Calculated properties

Calculations on Ba₂CdSb₂ (Ibam, orthorhombic) with r2SCAN+D3(BJ) (remark: doubtful: it includes the strain energy of another functional's geometry) yield a formation energy of -1.06 eV/atom. With rVV10, we obtain for Sc8Si (I4/mmm) (remark: doubtful: it includes the strain energy of another functional's geometry) a formation energy of -0.09 eV/atom. Calculations on Nb₃Au₂ (I4/mmm, tetragonal) with LDA yield a density of states within about 0.4 eV of the Fermi level of 0.658 states/eV per atom. With MACE-MPA-0 (machine-learned potential), we obtain for a neutral O vacancy (next to 3 Sc and 1 Zn) in MgSc₄ZnO₈ (R3m, rhombohedral) (28-atom cell, from the pure elements) a formation energy of 6.41 eV. Calculations on a neutral Bi vacancy in a sheet of bismuth selenobromide (36-atom cell) with PBEsol (remark: doubtful) yield an electron affinity of 6.30 eV. With HSE06, we obtain for a S atom occupying a C lattice site (next to 6 Ti) in Ti₃NbC₂N₂ (R3m, rhombohedral) (1 in 8) a density of states within about 0.4 eV of the Fermi level of 0.263 states/eV per atom. With r2SCAN, we obtain for PdPt₁₉Al₁₂ (Cm, monoclinic) a density of states within about 0.4 eV of the Fermi level of 0.276 states/eV per atom. With r2SCAN, we obtain for Si substituting for As in Ga4P2AsSb (P2221) (1 in 4) a substitution energy of 1.55 eV. With PBEsol, we obtain for neutral Ti on the Sn site in Ti₄SnC₂Se (P6̄m2, hexagonal) (32-atom cell) a density of states within about 0.4 eV of the Fermi level of 0.528 states/eV per atom. With PBEsol, we obtain for a Co atom occupying a Si lattice site in LSO (P2₁/c, monoclinic) (1 in 4) a net spin moment of the cell of 5 μB and a largest spin moment on one atom of 2.894 μB. Calculations on BaAuAl₆ (P4/mmm, tetragonal) with r2SCAN+SOC yield a density of states within about 0.4 eV of the Fermi level of 0.240 states/eV per atom. With LDA, we obtain for a Pt atom occupying an In lattice site (site 2 of 2) in 3R-indium monoselenide (1 in 14) a net spin moment of the cell of 0.903 μB and a largest spin moment on one atom of 0.370 μB. With r2SCAN, we obtain for a neutral Al vacancy (next to 6 Al, 4 Co, 2 Ni and 2 Ru) in Ru₂Co₃NiAl₆ (Pmmm, orthorhombic) (24-atom cell) a density of states within about 0.4 eV of the Fermi level of 0.522 states/eV per atom. With HLE17, we obtain for a 2D slab of HfZr₂S₆ (P3̄1m, trigonal) (3 layers) an electron affinity of 6.59 eV. Calculations on the (001) facet of Sr₅Se₄Te (I4/m, tetragonal) (6.3 Å film) with BEEF-vdW yield an electron affinity of 2.43 eV. Calculations on iron(III) sulfide (R3̄c, rhombohedral) with PBEsol+SOC yield a density of states within about 0.4 eV of the Fermi level of 0.725 states/eV per atom. Calculations on the (010) surface of PbZrO3 (P21/c) (11.1 Å film) with PBEsol yield an electron affinity of 2.24 eV. Calculations on a neutral He interstitial defect in ZrIBr₂ (Cmcm, orthorhombic) (32-atom cell) with optPBE-vdW (remark: doubtful: the cells may differ in a second way, such as a distortion that only some of them made, so their differences needn't come from the stated change) yield a density of states within about 0.4 eV of the Fermi level of 0.661 states/eV per atom. Calculations on Cr₄AgZnTe₂Se₆ (R3m, rhombohedral) with HSE06 yield a net magnetic moment of 0.81 μB/atom. With PBEsol, we obtain for a substitutional Ca dopant in alpha-cobalt (P6₃/mmc, hexagonal) (1 in 36) a substitution energy of 2.84 eV. With WC, we obtain for Zr6Ru5Pd (Immm) a density of states within about 0.4 eV of the Fermi level of 0.596 states/eV per atom. Calculations on the (100) facet of MnFe₇ (Cmmm, orthorhombic) (4.2 Å film) with HSE06 yield a work function of 3.54 eV. Calculations on a neutral He interstitial in KGa (Pnma) (32-atom cell, Ga-rich) with MS0 (remark: doubtful: it includes the strain energy of another functional's geometry) yield a formation energy of 0.26 eV. Calculations on the (100) facet of scandium tantalate (Pmn2₁, orthorhombic) (7.8 Å film) with r2SCAN yield an electron affinity of 2.62 eV.